First-principles data

oxygen vacancy with an added hydrogen atom near the interface of amorphous SiO2 deposited on β-Ga2O3(-201), site 1.0 Å deep in the β-Ga2O3 layer from interface 1; r²SCAN (remark: one site in one model; the passivant doesn't stay bonded at the defect; an unsure charge correction; its depth differs with its charge; not checked against measurements); binding energy (positive if bound) relative to interstitial H 5.9 Å into the amorphous SiO2 (Fermi level at the VBM of β-Ga2O3): 0.51 eV; binding energy (positive if bound) relative to interstitial H 5.9 Å into the amorphous SiO2 (Fermi level at mid-gap of β-Ga2O3): 0.51 eV